Simulation summary

Q: What does MACE-MPA-0 (machine-learned potential) give for a neutral calcium-site vacancy in trigonal Ag3Ca3AsP2 (P3, trigonal) (supercell size: 27 atoms, reference: pure elements)?
A: The formation energy is 2.94 eV.

Q: What does HSE06@PBE give for neutral antisite germanium on the silicon sublattice (site 4 of 5) in monoclinic SnSi5Ge6 (Pm, monoclinic) (supercell of 24 atoms)?
A: The theoretical widest DOS gap near the Fermi level E_F is 0.727 eV and the theoretical HOMO-LUMO gap is 0.727 eV.

Task: estimate the PBE result for substitutional oxygen on the nitrogen site (next to 4 In and 2 Y) in cubic YIn3N4 (yttrium indium nitride) (Pm-3m, cubic) (substituted fraction x = 1/16).
Answer: substitutional energy -3.31 eV

Task: estimate the LDA result for a (100) slab of tetragonal Sc2S2Se (I-4m2, tetragonal) (5.7 Å slab).
Answer: ionisation energy 5.56 eV

Q: What does PBE give for a (0001) slab of rhombohedral GaAlO3 (gallium aluminum oxide) (R-3, rhombohedral) (17.9 Å slab)?
A: The ionisation energy is 6.56 eV.

Q: What does revPBE+D3(BJ) give for a (0001) slab of quartz (silica) (P3221, trigonal) (9.1 Å slab)?
A: The ionisation energy is 8.24 eV.
When SiO2 (amorphous) is measured, the ionisation energy is 9.4 eV.

Q: What does HSE06 give for rutile titanium dioxide (P42/mnm, tetragonal)?
A: The theoretical VBM–CBM gap is 3.31 eV.
As measured, TiO2 (P42/mnm) has a band gap of 3.0 eV (rutile).

Q: What does PBE give for a (111) slab of L12 Pd3Co (8.9 Å slab)?
A: The electron work function is 4.98 eV.

Q: What does PBE give for Al substituting for Si (next to 2 Ge, 3 Si and 5 W) in W3Ge2Si4 (C2/m) (1 in 12)?
A: The DOS near E_F (about ±0.4 eV) is 0.210 states/eV per atom.

Task: estimate the r2SCAN result for a (010) slab of hessite (silver telluride) (8.8 Å slab) (remark: doubtful: it includes the strain energy of another functional's geometry).
Answer: surface energy σ 0.28 J/m2

Q: What does PET-OMAD-S (machine-learned potential) give for Si2CSn (Cm)?
A: The Debye temperature from elastic constants is 401.2 K.

Q: What does LDA give for the neutral fluorine interstitial in tetragonal ordered Cd0.5Zn0.5O (P-4m2, tetragonal) (supercell size: 32 atoms, reference: pure elements)?
A: The formation energy is -0.87 eV.